isolated Cs atom on free-standing monolayer h-BN with a four-atom hole (one N and its 3 neighbours) passivated by one H on each of its 6 rim atoms was studied in HSE06+rVV10 on r2SCAN+rVV10 geometries (remark: not checked against measurements), where its through-sheet diffusion barrier from where the atom lands equals 2.73 eV.
Within ωB97M-V/SMD//B3LYP-D4, aqueous Si–O bond cleavage by H2O, assisted by H₃PO₄, in the low-k organosilicate model cluster Si(CH₃)₂F-OSiH₃ (microsolvated by 3 extra waters, 1 mol/L etchant, associative route) (remark: this method missed its lab check; the change with temperature is unreliable) is found to have a largest free energy barrier at 80 °C measured from the reactants or any preceding minimum of 102.1 kJ mol⁻¹, a log₁₀(k_TST/s⁻¹) per bond (80 °C, [etchant] = 1 M) of -2.2, a largest free energy barrier at 160 °C measured from the reactants or any preceding minimum of 118.7 kJ mol⁻¹ and a log₁₀(k_TST/s⁻¹) per bond (160 °C, [etchant] = 1 M) of -1.4.